Task: estimate the DD-RSH-CAM with spin-orbit coupling result for orthorhombic ordered GeTe<sub>0.25</sub>Se<sub>0.75</sub> (space group Pmn2<sub>1</sub>, no. 31).
Answer: calculated minimum direct energy gap less the fundamental gap with the dielectric-dependent range-separated hybrid DD-RSH-CAM 0.11 eV

Task: estimate the r²SCAN result for hexagonal NTiZnZr (space group P6<sub>3</sub>mc, no. 186).
Answer: E<sub>form</sub> -1.05 eV atom⁻¹